We ran vdW-DF-cx on Ir₅Ni (space group Pm, #6) (at 4 GPa) and found that its mean density of states in a window of roughly ±0.2 eV centred on EF is 1.298 states/eV per atom.
We ran PET-OMAD-S (machine-learned potential) on ScZr₂NbC₄ (space group Cmmm, #65) and found that its V/N is 12.1 Å3/atom.
When D022 VPt3 (space group I4/mmm) is calculated with HSE06, the elastic constant C13 is 170.4 GPa, the elastic constant C33 is 326.6 GPa, the elastic constant C44 is 132.2 GPa, the largest on-site spin moment is 1.910 μ_B, the Poisson's ratio (Voigt–Reuss–Hill average) is 0.286 and the polycrystalline P-wave velocity is 4.580 km/s. In the lab, VPt3 (phase not stated) shows an ordered moment of 1 μB (for V, 1.7 K, atomically ordered).
When WCu₂Al (space group P4/mmm, #123) is calculated with PET-OMat-S (machine-learned potential), the V/N is 13.4 Å3/atom.